Crystal  Space group  Method  Result
Lu3AlO6  R-3  DFT (r2SCAN)  square root of the c-axis mean-square displacement (MSD) of Lu at 298 K 0.062 angstrom; rms thermal displacement of Lu atoms normal to the c axis at 298 K 0.057 angstrom; square root of the c-axis mean-square displacement (MSD) of Al at 298 K 0.065 angstrom; rms thermal displacement of Al atoms normal to the c axis at 298 K 0.061 angstrom; square root of the c-axis mean-square displacement (MSD) of O at 298 K 0.074 angstrom; rms thermal displacement of O atoms normal to the c axis at 298 K 0.069 angstrom
NaVSe2  R-3m  DFT (r2SCAN)  square root of the c-axis mean-square displacement (MSD) of Na at 298 K 0.127 angstrom; rms thermal displacement of Na atoms normal to the c axis at 298 K 0.135 angstrom; square root of the c-axis mean-square displacement (MSD) of V at 298 K 0.101 angstrom; rms thermal displacement of V atoms normal to the c axis at 298 K 0.096 angstrom; square root of the c-axis mean-square displacement (MSD) of Se at 298 K 0.094 angstrom; rms thermal displacement of Se atoms normal to the c axis at 298 K 0.092 angstrom